Computed values

The (110) surface of beta-LiAl (space group Fd-3m) (11.2 Å film) was studied in WC (remark: doubtful: it includes the strain energy of another functional's geometry), where its surface energy equals 0.81 J/m². the (11-20) CdSnTe2 surface (space group R-3m, #166) (6.5 Å film) was studied in PET-OMat-S (machine-learned potential), where its surface energy equals 0.30 J/m².